Simulation summary

RhGeO4 (space group Cmmm) by DFT (r2SCAN) -> formation energy per atom -1.32 eV per atom
Ga3Cr4Y2C3 (space group C2/c) by DFT (r2SCAN) -> formation energy per atom -0.38 eV per atom
Ga4Au3PdSr2 (space group P-4m2) by DFT (r2SCAN) -> formation energy per atom -0.68 eV per atom
Sr3Cu3P4O16 (space group C2/c) by r2SCAN+U -> formation energy per atom -2.53 eV per atom
BaFe2AsP (space group I4mm) by DFT (r2SCAN) -> formation energy per atom -0.74 eV per atom
Hf2ON2 (space group P1) by DFT (r2SCAN) -> formation energy per atom -2.47 eV per atom
Pt2La3B2N3 (space group I4/mmm) by DFT (r2SCAN) -> formation energy per atom -1.32 eV per atom
Mn2PuSi2 (space group I4/mmm) by DFT (r2SCAN) -> formation energy per atom -0.56 eV per atom
K2In2B2P4O18H2 (space group P-1) by DFT (r2SCAN) -> formation energy per atom -2.30 eV per atom
Pb2AgTlCl6 (space group R3) by r2SCAN+rVV10 -> formation energy per atom -1.19 eV per atom
Mn2YbSr3O8 (space group Amm2) by r2SCAN+U -> formation energy per atom -2.81 eV per atom
In2AgSr (space group Cmcm) by DFT (r2SCAN) -> formation energy per atom -0.44 eV per atom